Simulation summary

a bilayer of HfSSe (Se-Hf-S from the bottom) on HfSSe (S-Hf-Se from the bottom) in AbC AbC stacking, sites lettered from the bottom, anions in capitals
functional: rev-vdW-DF2
remark: not checked against measurements; sensitive to the choice of valence shells
interlayer spacing between the facing atomic planes: 3.022 Å

a bilayer of MoSSe (S-Mo-Se from the bottom) on MoSSe (Se-Mo-S from the bottom) in AbA BcB stacking, at +4% biaxial strain, sites lettered from the bottom, anions in capitals
functional: LDA
remark: not checked against measurements; rough, as the gap is nearly or fully closed
interlayer spacing between the facing atomic planes: 2.780 Å
electrostatic potential step (vacuum above minus below): -113.1 mV
interlayer shear mode of rigid layers: 23.5 cm-1
interlayer breathing mode of rigid layers: 37.3 cm-1
splitting of the top two valence bands at K: 120 meV
mean electrostatic potential at the upper layer's atoms minus the lower's: -111.8 mV

bilayer of MoSiGeN4 (N-Si-N-Mo-N-Ge-N from the bottom) on MoSi2N4 in AbBcBbA BaAcAaB stacking, sites labeled bottom to top, uppercase for anions and lowercase for cations, strained to the same lattice parameter
functional: optB86b-vdW
remark: not checked against measurements
interlayer spacing between the facing atomic planes: 2.871 Å
electrostatic potential step (vacuum above minus below): -569.1 mV
interlayer shear mode of rigid layers: 24.2 cm-1
interlayer breathing mode of rigid layers: 33.2 cm-1

bilayer of α-In2Se3-type In2Te3 (fourfold side down) in AbBcA BcCaB stacking, site order: bottom to top, uppercase = anion
functional: LDA
remark: not checked against measurements; rough, as the gap is nearly or fully closed; a layer's own planes slip at some shifts, so it may keep its form only by symmetry
interlayer spacing between the facing atomic planes: 2.854 Å
electrostatic potential step (vacuum above minus below): -1497.9 mV
interlayer shear mode of rigid layers: 15.7 cm-1
interlayer breathing mode of rigid layers: 20.0 cm-1

a bilayer of ZrSSe (Se-Zr-S from the bottom) on ZrSSe (S-Zr-Se from the bottom) in AbC AbC stacking, sites lettered from the bottom, anions in capitals
functional: optB86b-vdW
remark: not checked against measurements; sensitive to the choice of valence shells
interlayer spacing between the facing atomic planes: 2.976 Å

parallel bilayer of CdI2-type PbCl2 in AbC BcA stacking, site order: bottom to top, uppercase = anion
functional: r2SCAN+rVV10
interlayer spacing between the facing atomic planes: 2.618 Å
interlayer shear mode of rigid layers: 21.4 cm-1
interlayer breathing mode of rigid layers: 27.4 cm-1

2L GaSe in the parallel AbbA BccB structure, strain: +2% biaxial, stacking order: bottom → top, anions: uppercase
functional: LDA
remark: not checked against measurements
interlayer spacing between the facing atomic planes: 3.037 Å
electrostatic potential step (vacuum above minus below): -27.8 mV
interlayer shear mode of rigid layers: 15.2 cm-1
interlayer breathing mode of rigid layers: 26.2 cm-1
mean electrostatic potential at the upper layer's atoms minus the lower's: -30.8 mV

parallel bilayer of H-WTe2 on ZrS2 in AbC AbA stacking, sites labeled bottom to top, uppercase for anions and lowercase for cations, strained to the same lattice parameter
functional: LDA
remark: not checked against measurements; rough, as the gap is nearly or fully closed
interlayer spacing between the facing atomic planes: 2.926 Å
electrostatic potential step (vacuum above minus below): 665.5 mV
interlayer shear mode of rigid layers: 22.6 cm-1
interlayer breathing mode of rigid layers: 37.4 cm-1

stack of two identically oriented MoSi2N4 monolayers in the AbBcBbA BcCaCcB arrangement, strain: +4% biaxial, stacking order: bottom → top, anions: uppercase
functional: r2SCAN+rVV10
remark: not checked against measurements
interlayer spacing between the facing atomic planes: 2.973 Å
electrostatic potential step (vacuum above minus below): 200.0 mV
interlayer shear mode of rigid layers: 20.9 cm-1
interlayer breathing mode of rigid layers: 34.4 cm-1
mean electrostatic potential at the upper layer's atoms minus the lower's: 195.4 mV
electron transfer from the lower layer to the upper: -4.17 ×10¹² cm⁻²